DFT results

Within r2SCAN, the (010) surface of PdPtGaAl [P21] is found to have a surface energy σ of 1.38 J m⁻².
The (01-1) face of Sc₇Ac₈YO₂₄ [P-1, #2] was studied in r2SCAN, where its surface energy σ equals 1.23 J m⁻².
The (210) face of In₈As₇NS₃₂ [P-4, #81] was studied in r2SCAN+rVV10, where its surface energy σ equals 0.37 J m⁻².
Within r2SCAN, the (10-1) surface of V7Mn6Fe2 [P2/m] is found to have a surface energy σ of 2.14 J m⁻².